[DFT (PBEsol)] ScInGa2N4 in P2/m, under uniaxial strain of +2% in the [001] direction: energy relative to the unstrained cell = 3.454 meV/atom, uniaxial stress, positive in tension = 5.449 GPa
[r²SCAN+D3(BJ)] TiGeSi2O8 in Immm, -0.8% biaxial strain parallel to (001): energy relative to the unstrained cell = 2.976 meV/atom, mean in-plane stress, positive in tension = -6.924 GPa
[vdW-DF2] ZrSiC2 in P63mc, -0.75% biaxial strain parallel to (0001): energy relative to the unstrained cell = 1.421 meV/atom, mean in-plane stress, positive in tension = -2.115 GPa
[HSE06 hybrid DFT] Sn4GeSi3 in R3m, applied [1-100]–[0001] shear of +4.5%: energy relative to the unstrained cell = 5.772 meV/atom, shear stress = 1.494 GPa
[r2SCAN meta-GGA] B3 MgSe, -2.4% biaxial strain parallel to (111): energy relative to the unstrained cell = 9.188 meV/atom, mean in-plane stress, positive in tension = -2.358 GPa
[vdW-DF-cx] tetragonal SrC2 in I4/mmm, -1.2% biaxial strain in the (110) plane: energy relative to the unstrained cell = 2.846 meV/atom, mean in-plane stress, positive in tension = -2.058 GPa
[r²SCAN+D3(BJ)-ATM] orthorhombic perovskite KNbO3, applied [001]–[100] shear of +1.12%: energy relative to the unstrained cell = 0.346 meV/atom, shear stress = 0.902 GPa
[r2SCAN meta-GGA] t-ZrO2, applied [100]–[001] shear of +4.5%: energy relative to the unstrained cell = 1.898 meV/atom, shear stress = 1.145 GPa
[r2SCAN meta-GGA] Te2SeSO8 in Cm, +3% biaxial strain in the (010) plane: energy relative to the unstrained cell = 5.213 meV/atom, mean in-plane stress, positive in tension = 1.656 GPa
[PET-OMat-S (machine-learned potential)] Rh in P63/mmc, -2% biaxial strain parallel to (0001): energy relative to the unstrained cell = 18.54 meV/atom, mean in-plane stress, positive in tension = -11.13 GPa
[PET-OMAD-S (machine-learned potential)] RuAl2 in I4/mmm, +2.25% strain along [001], no Poisson relaxation: energy relative to the unstrained cell = 5.123 meV/atom, uniaxial stress, positive in tension = 5.170 GPa
[r2SCAN meta-GGA] AgSn2 in Fm-3m, (111) biaxial strain, ε∥ = +1.6%, ε⊥ = 0: energy relative to the unstrained cell = 4.940 meV/atom, mean in-plane stress, positive in tension = 1.865 GPa
[r2SCAN meta-GGA] In5GaAs3PSb2 in P1, +1.2% biaxial strain parallel to (010): energy relative to the unstrained cell = 1.865 meV/atom, mean in-plane stress, positive in tension = 0.848 GPa
[rigid-ion Morse (force field)] Zn2SiO4 in I-42m, +1% uniaxial strain along [001], other dimensions held: energy relative to the unstrained cell = 0.502 meV/atom, uniaxial stress, positive in tension = 1.300 GPa
[DFT (PBEsol)] ZnHgSe2 in Cm, +1% uniaxial strain along [001]: energy relative to the unstrained cell = 0.426 meV/atom, uniaxial stress, positive in tension = 0.544 GPa
[DFT (PBEsol)] MgCdS2 in R3m, -0.75% biaxial strain in the (0001) plane: energy relative to the unstrained cell = 0.879 meV/atom, mean in-plane stress, positive in tension = -0.759 GPa